Calculated properties

Compound & Method & Rh-O distance (new bond, first product) [Å] & Mayer bond index for the Rh-O bond formed in the first product & First product's Hirshfeld charge on rhodium [e] & Distance between the newly bonded H and C atoms in the second product [Å] & BO_Mayer(H–C) of the new bond in product 2 \\
\hline
gas-phase protolysis Rh(C2H4)2Cp + CH3C(O)OH → Rh(CH3C(O)O)(C2H4)2 + CpH & ωB97X-D3(BJ) & 2.12 & 0.81 & 0.38 & 1.11 & 0.92 \\